First-principles data

## tetragonal Al2O8PV in P-4
r2SCAN, of the electrons alone, at long wavelengths results
n: 1.525
birefringence magnitude: 0.003

## hexagonal aluminum iodide (AlI5) in P63/mcm
r2SCAN, for the best-conducting or the mean polarisation results
energy of the lowest-lying plasmon mode for the most conducting or the mean polarization: 2.70 eV

## LiSbTe2 in R-3m, temperature: 600, carriers: holes, doping: 19
AMSET in r2SCAN with spin-orbit coupling results
AMSET-predicted Seebeck coefficient α at n_h = 10¹⁹ cm⁻³ and T = 600 K: 439 μV K⁻¹

## hexagonal sodium strontium antimonide (NaSrSb) in P-62m
r2SCAN results
m*_DOS,e: 0.38 m0
smallest principal value of the conduction-band effective mass tensor: 0.12 m0
electron effective mass in the heaviest direction: 0.78 m0
CB to CB+1 separation ΔE at the CBM k-point: 0.35 eV
hole density-of-states effective mass: 0.73 m0
hole effective mass in the lightest direction: 0.23 m0

## orthorhombic rubidium sodium zinc telluride (RbNaZnTe2) in Cccm
HSE06 results
computed energy gap: 2.72 eV

## triclinic CsH5HfO5 in P-1
r2SCAN results
theoretical density: 4.58 g/cm³
formation energy ΔE_cp relative to the most competing phases: 35 meV atom⁻¹
E_coh per atom: 4.58 eV/atom

## tetragonal CN2Zn in P42/mmc
a learned potential, harmonic, on a structure that the potential relaxed and DFT didn't results
MLIP-predicted lowest ω_opt(Γ) (< 0 if imaginary): 33 cm-1
ω_max(Γ) (MLIP, no LO-TO splitting): 2290 cm-1
lowest cell-doubling zone-boundary phonon frequency (MLIP, imaginary modes shown as negative): -26 cm-1
most negative phonon frequency (MLIP, 0 if no imaginary modes): -30 cm-1
phonon ω_max (MLIP): 2320 cm-1

## rhombohedral barium tin fluoride (BaSnF6) in R-3
r2SCAN results
formation energy from the elements: -3.37 eV/atom

## tetragonal sodium iridium silicide (NaIr2Si2) in I4/mmm
r2SCAN with the coupling to phonons results
linear specific heat coefficient at the r2SCAN level: 7.53 mJ/(mol K²)

## trigonal AgISeSn in P3m1
r2SCAN results
atomic volume: 32.4 A^3/atom

## BaNiCuP2 in I-4m2
PBEsol results
theoretical density: 5.93 g/cm³
density of states at the Fermi level: 0.64 per eV per atom

## tetragonal sodium strontium palladium hydride (NaSrPd2H4) in P4/mmm
r2SCAN results
computed energy gap: 0.00 eV

## spinel Co2CuS4
r2SCAN, for the best-conducting or the mean polarisation results
remark: above a zero of ε1 at 0.93 eV that is too damped to count
energy of the lowest-lying plasmon mode for the most conducting or the mean polarization: 4.94 eV

## monoclinic Ge2Hg2O5 in C2
HSE06, of the electrons alone, at long wavelengths results
birefringence magnitude: 0.403
n: 1.775

## cubic calcium tin sulfide (Ca3SnS4) in Pm-3m
r2SCAN+rVV10, averaged at 300 K results
average effective mass of holes: 0.02 m0

## cubic F6GeTl2 in Fm-3m
HSE06 results
computed energy gap: 5.93 eV

## orthorhombic SrNiIn4 intermetallic in Cmcm
r2SCAN results
rms Fermi velocity: 7.65 10⁵ m/s
largest plasma frequency divided by the smallest: 1.50

## wurtzite BP
PBE0 results
formation energy from the elements: -0.48 eV/atom
measured: BP (phase not stated): formation enthalpy -27.6 kcal/mol (298 K, crystalline, fluorine bomb calorimetry)

## tetragonal barium copper bismuth arsenide (BaCuBiAs) in I4/mmm
r2SCAN results
magnetic moment: 0.00 Bohr magnetons per atom

## Bi4Si3O12 in I-43d
r2SCAN results
static dielectric constant: 15.5
measured: static permittivity 13.7 (eulytite, single crystal, 298 K)

## tetragonal sodium holmium titanium oxide (NaHoTiO4) in P-421m
r2SCAN results
remark: 4f levels left out
computed energy gap: 2.99 eV

## cubic Nb6PtAg intermetallic in Pm-3
PBE results
atomic volume: 17.7 A^3/atom

## HfTaB4 in P6/mmm
r2SCAN results
theoretical density: 11.78 g/cm³
formation energy ΔE_cp relative to the most competing phases: 21 meV atom⁻¹
E_coh per atom: 7.40 eV/atom
density of states at the Fermi level: 0.20 per eV per atom

## orthorhombic potassium zinc telluride (K2ZnTe2) in Ibam, temperature: 300
Boltzmann equation in r2SCAN results
BTE-calculated mean phonon thermal conductivity κ_ph at room temperature using the r²SCAN functional: 0.96 W m⁻¹ K⁻¹
lattice thermal conductivity along the least conductive direction at room temperature (BTE, r2SCAN): 0.67 W m⁻¹ K⁻¹
ratio of κ_L in the most conductive direction to that in the least conductive at room temperature (Boltzmann transport, r²SCAN): 2.09
mean relative phonon linewidth at room temperature (r2SCAN): 3.5 %
wave-like tunneling fraction of the lattice thermal conductivity at room temperature calculated with r2SCAN: 9 %

## Pd2AgH2 in I4/mmm
PBEsol results
theoretical density: 10.62 g/cm³
density of states at the Fermi level: 0.18 per eV per atom

## half-Heusler MgNiSb
r2SCAN, from the Fermi surface results
mean plasma energy ħω_p: 5.92 eV

## trigonal AlCLuO in P-3m1
HSE06 results
computed energy gap: 1.30 eV

## cubic lithium ruthenium antimonide (LiRu2Sb) in Fm-3m
r2SCAN results
theoretical density: 9.54 g/cm³
formation energy ΔE_cp relative to the most competing phases: 196 meV atom⁻¹
E_coh per atom: 4.29 eV/atom
density of states at the Fermi level: 0.95 per eV per atom

## hexagonal calcium indium phosphide (CaIn2P2) in P63/mmc
r2SCAN with independent particles and HSE06's gap, where absorption reaches 1 per μm results
remark: by direct transitions alone, 0.38 eV above the indirect gap
optical absorption edge taken at α = 1 μm⁻¹: 1.50 eV

## cubic ScNi4Ga intermetallic in F-43m
r2SCAN results
formation energy from the elements: -0.41 eV/atom

## LaPtSi in P-6m2
PBEsol with the coupling to phonons results
electronic heat capacity coefficient γ_el: 12.44 mJ/(mol K²)

## triclinic I2NiSe6 in P-1
r2SCAN+rVV10 results
formation energy from the elements: -0.07 eV/atom